Calculated properties

formula & symmetry & functional & electronic density of states near the Fermi level (within about 0.2 eV) [states/eV per atom] & spin polarisation near the Fermi level [%] & maximum local spin moment [μ_B] \\
\hline
Mn$_2$IrCoGe$_2$ & P-6m2, hexagonal & PBE & 0.702 & -3.00 & 2.636 \\